First-principles data

| Crystal | Symmetry | Case | Theory | Result |
|---|---|---|---|---|
| monoclinic SiSSe | P2<sub>1</sub>/c | atomically thin sheet, 3 monolayers | HSE06+D3 | average nearest-neighbor distance ⟨d<sub>NN</sub>⟩ 2.174 Å |
| Mn6Ge2P | P-62m | (10-10) surface, 16.4 Å film | PBEsol+DMFT | largest paramagnetic-state d-shell local moment at long times 3.498 Bohr magnetons; maximum equal-time d-shell moment 3.647 Bohr magnetons |